Calculated properties

Task: estimate the DFT (r2SCAN) result for Hf4TiC2N3 [#160].
Answer: formation energy -1.61 eV per atom

Task: estimate the r2SCAN+rVV10 result for In3GaSe3S [#156] (-3% (0001) biaxial strain).
Answer: hole mass (harmonic mean over directions) 0.359 m_e, energy relative to the unstrained cell 15.94 meV/atom and mean in-plane stress, positive in tension -3.261 GPa

Q: What does EAM (force field) give for Fe2Co2Ni [#107]?
A: The volume is 11.3 Å³ per atom.

Task: estimate the DFT-PBEsol result for a sheet of Hf2ZrS6 (+1.5% biaxial strain in its plane).
Answer: hole mass (harmonic mean over directions) 0.246 m_e, energy relative to the unstrained cell 4.584 meV/atom and mean in-plane stress, positive in tension 1.368 N/m

Task: estimate the DFT-PBE result for CaFe2Se4 [#227] (remark: not the ground state).
Answer: density of states within about 0.4 eV of the Fermi level 0.938 states/eV per atom, spin polarisation near the Fermi level -81.12 % and largest spin moment on one atom 1.082 μB

Q: What does optB88-vdW give for MoWS4 [P-6m2] (-2% biaxial strain in the (0001) plane) (remark: without LO-TO splitting)?
A: The highest zone-center phonon frequency is 460 cm⁻¹.

Q: What does DFT-PBE give for TiTa [#221] (remark: doubtful: it includes the strain energy of another functional's geometry)?
A: The energy relative to the P-6m2 structure is -33.29 meV/atom.

Q: What does DFT-PBE give for Cd2BeSSe2 [I-4m2]?
A: The hole mass (harmonic mean over directions) is 0.290 m_e, the shear modulus (Hill average) is 22.79 GPa, the Young's modulus (Hill average) is 60.19 GPa, the elastic constant C11 is 88.45 GPa and the elastic constant C12 is 27.45 GPa.

Task: estimate the LAK result for Ge2SiN4 [#11].
Answer: theoretical band gap 3.57 eV

Q: What does PBE+D3 give for Li2InPb [#225] (remark: doubtful)?
A: The mean Fermi velocity is 11.58 10⁵ m/s.

Q: What does DFT-PBE give for Mo4Ag [I4/mmm] (remark: doubtful: it includes the strain energy of another functional's geometry)?
A: The formation energy is 0.36 eV per atom.

Q: What does DFT-PBE give for Hf3Ti2CN4 [#160]?
A: The lattice constant a is 3.169 Å, the lattice constant c is 38.27 Å, the density is 10.47 g/cm³ and the mean distance to the nearest neighbour is 2.215 Å.